Calculated properties

When Hf$_2$Ni$_3$ (Cmce) is calculated with DFT-r2SCAN, the ρ$_{calc}$ is 11.95 g/cm^3, the mean nearest-neighbour (NN) spacing is 2.436 Å, the lattice parameter along the a axis is 4.930 Å, the lattice parameter b is 8.474 Å, the lattice parameter c is 7.092 Å and the mean Hf–neighbor distance (15 nearest neighbors) is 2.951 Å.
When ZnW$_2$Cu$_{12}$ (C2/m) is calculated with DFT-r2SCAN, the ρ$_{calc}$ is 10.66 g/cm^3, the mean nearest-neighbour (NN) spacing is 2.537 Å, the lattice parameter along the a axis is 4.525 Å, the lattice parameter b is 7.812 Å, the lattice parameter c is 10.65 Å and the conventional unit cell angle β is 98.19 °.
When FeRu2Sn3 (Imma) is calculated with DFT-PBEsol, the ρ$_{calc}$ is 9.028 g/cm^3, the mean nearest-neighbour (NN) spacing is 2.639 Å, the lattice parameter along the a axis is 8.779 Å, the lattice parameter b is 9.621 Å, the lattice parameter c is 5.350 Å and the mean Fe–neighbor distance (10 nearest neighbors) is 2.711 Å.
We ran DFT-r2SCAN on TaMnNiRh5 (Pmmm) and found that its ρ$_{calc}$ is 12.15 g/cm^3, its mean nearest-neighbour (NN) spacing is 2.662 Å, its lattice parameter along the a axis is 3.736 Å, its lattice parameter b is 5.416 Å, its lattice parameter c is 5.465 Å and its mean Rh–neighbor distance (12 nearest neighbors) is 2.698 Å.
We ran DFT-r2SCAN on TaTiNb$_4$Ge$_4$ (P4/m) and found that its ρ$_{calc}$ is 8.962 g/cm^3, its mean nearest-neighbour (NN) spacing is 2.598 Å, its lattice parameter along the a axis is 6.806 Å, its lattice parameter c is 3.564 Å, its mean Ti–neighbor distance (4 nearest neighbors) is 2.623 Å and its mean Ta–neighbor distance (4 nearest neighbors) is 2.692 Å.
We ran DFT-r2SCAN on MgCdPt$_3$Si (R3m) and found that its ρ$_{calc}$ is 12.71 g/cm^3, its mean nearest-neighbour (NN) spacing is 2.575 Å, its mean Mg–neighbor distance (16 nearest neighbors) is 3.083 Å and its mean Cd–neighbor distance (16 nearest neighbors) is 3.084 Å.
We ran DFT-PBEsol on GdIn (R-3m) and found that its ρ$_{calc}$ is 8.621 g/cm^3, its mean nearest-neighbour (NN) spacing is 3.240 Å and its mean Gd–neighbor distance (8 nearest neighbors) is 3.241 Å.
When Sn$_2$SeTe (I4$_1$/amd) is calculated with DFT-r2SCAN, the ρ$_{calc}$ is 6.173 g/cm^3, the mean nearest-neighbour (NN) spacing is 3.012 Å, the lattice parameter along the a axis is 6.217 Å, the lattice parameter c is 12.36 Å and the mean Sn–neighbor distance (6 nearest neighbors) is 3.104 Å.
When RhCo$_2$NiAg$_2$ (P1) is calculated with DFT-PBEsol, the ρ$_{calc}$ is 10.41 g/cm^3, the mean nearest-neighbour (NN) spacing is 2.480 Å, the lattice parameter along the a axis is 5.104 Å, the lattice parameter b is 5.339 Å, the lattice parameter c is 6.779 Å and the mean Co–neighbor distance (12 nearest neighbors) is 2.615 Å.
We ran DFT-r2SCAN on Hf$_3$ZrTi$_2$Ni$_2$ (I4mm) and found that its ρ$_{calc}$ is 9.854 g/cm^3, its mean nearest-neighbour (NN) spacing is 2.792 Å, its lattice parameter along the a axis is 4.428 Å, its lattice parameter c is 14.44 Å, its mean Hf–neighbor distance (13 nearest neighbors) is 2.968 Å and its mean Zr–neighbor distance (13 nearest neighbors) is 2.986 Å.
When Li$_4$Tl$_2$Al$_2$SeS$_7$ (P1) is calculated with DFT-PBEsol, the ρ$_{calc}$ is 3.759 g/cm^3, the mean nearest-neighbour (NN) spacing is 2.346 Å, the lattice parameter along the a axis is 6.744 Å, the lattice parameter b is 6.757 Å, the lattice parameter c is 8.045 Å and the mean Se–neighbor distance (4 nearest neighbors) is 2.516 Å.
When Ta$_4$VCrFe$_2$ (P4/mmm) is calculated with DFT-r2SCAN, the ρ$_{calc}$ is 13.27 g/cm^3, the mean nearest-neighbour (NN) spacing is 2.667 Å, the lattice parameter along the a axis is 6.164 Å, the lattice parameter c is 6.183 Å, the mean Cr–neighbor distance (8 nearest neighbors) is 2.671 Å and the mean V–neighbor distance (8 nearest neighbors) is 2.682 Å.
We ran DFT-r2SCAN on Ba$_2$CuAuAs$_2$ (C2/m) and found that its ρ$_{calc}$ is 7.199 g/cm^3, its mean nearest-neighbour (NN) spacing is 2.819 Å, its lattice parameter along the a axis is 19.94 Å, its lattice parameter b is 4.454 Å, its lattice parameter c is 7.719 Å and its conventional unit cell angle β is 112.8 °.
When CaNb2IrPt (Fmm2) is calculated with DFT-PBEsol, the ρ$_{calc}$ is 9.911 g/cm^3, the mean nearest-neighbour (NN) spacing is 2.725 Å, the mean Ir–neighbor distance (5 nearest neighbors) is 2.562 Å and the mean Pt–neighbor distance (5 nearest neighbors) is 2.595 Å.
When NiPt$_3$Ge$_2$ (Pmc2$_1$) is calculated with DFT-r2SCAN, the ρ$_{calc}$ is 14.56 g/cm^3, the mean nearest-neighbour (NN) spacing is 2.428 Å, the lattice parameter along the a axis is 3.418 Å, the lattice parameter b is 7.967 Å, the lattice parameter c is 6.611 Å and the mean Ni–neighbor distance (11 nearest neighbors) is 2.758 Å.
When Co$_4$CuAg$_5$Al$_4$ (P-1) is calculated with DFT-r2SCAN, the ρ$_{calc}$ is 8.095 g/cm^3, the mean nearest-neighbour (NN) spacing is 2.512 Å, the lattice parameter along the a axis is 4.636 Å, the lattice parameter b is 5.654 Å, the lattice parameter c is 8.278 Å and the mean Ag–neighbor distance (12 nearest neighbors) is 2.775 Å.
We ran DFT-PBEsol on Rb$_2$Na$_4$AsP (Pmm2) and found that its ρ$_{calc}$ is 2.533 g/cm^3, its mean nearest-neighbour (NN) spacing is 3.103 Å, its lattice parameter along the a axis is 5.001 Å, its lattice parameter b is 6.659 Å, its lattice parameter c is 7.260 Å and its mean P–neighbor distance (6 nearest neighbors) is 2.956 Å.
When MnFe$_2$CuTe$_4$ (P-42m) is calculated with DFT-PBEsol (remark: not the ground state), the ρ$_{calc}$ is 7.013 g/cm^3, the mean nearest-neighbour (NN) spacing is 2.508 Å, the lattice parameter along the a axis is 5.301 Å, the lattice parameter c is 6.241 Å, the mean Cu–neighbor distance (4 nearest neighbors) is 2.518 Å and the mean Fe–neighbor distance (4 nearest neighbors) is 2.490 Å.
When Ca$_4$Al$_3$GaO$_{10}$ (Cm) is calculated with DFT-r2SCAN, the ρ$_{calc}$ is 3.789 g/cm^3, the mean nearest-neighbour (NN) spacing is 1.936 Å, the lattice parameter along the a axis is 7.522 Å, the lattice parameter b is 14.59 Å, the lattice parameter c is 5.238 Å and the conventional unit cell angle β is 134.1 °.
When Sn4Ge4TeSSe6 (Pm) is calculated with DFT-r2SCAN, the ρ$_{calc}$ is 5.504 g/cm^3, the mean nearest-neighbour (NN) spacing is 2.687 Å, the lattice parameter along the a axis is 7.690 Å, the lattice parameter b is 4.078 Å, the lattice parameter c is 13.85 Å and the conventional unit cell angle β is 103.7 °.
We ran DFT-r2SCAN on InLaGa (P-62m) and found that its ρ$_{calc}$ is 6.932 g/cm^3, its mean nearest-neighbour (NN) spacing is 2.970 Å, its lattice parameter along the a axis is 7.653 Å, its lattice parameter c is 4.582 Å and its mean La–neighbor distance (11 nearest neighbors) is 3.389 Å.
When GaAl$_3$InBP$_6$ (Cm) is calculated with DFT-HSE06, the ρ$_{calc}$ is 3.261 g/cm^3, the mean nearest-neighbour (NN) spacing is 2.249 Å, the lattice parameter along the a axis is 19.91 Å, the lattice parameter b is 3.779 Å, the lattice parameter c is 6.254 Å and the conventional unit cell angle β is 90.20 °.
We ran DFT-PBEsol on Mg2Co4As3P (Amm2) and found that its ρ$_{calc}$ is 6.313 g/cm^3, its mean nearest-neighbour (NN) spacing is 2.367 Å, its lattice parameter along the a axis is 5.529 Å, its lattice parameter b is 5.482 Å, its lattice parameter c is 9.373 Å and its mean P–neighbor distance (5 nearest neighbors) is 2.210 Å.
We ran HSE06+D3 on NbV3O10 (Pm) and found that its ρ$_{calc}$ is 4.016 g/cm^3, its mean nearest-neighbour (NN) spacing is 1.725 Å, its lattice parameter along the a axis is 6.424 Å, its lattice parameter b is 3.602 Å, its lattice parameter c is 7.251 Å and its conventional unit cell angle β is 90.90 °.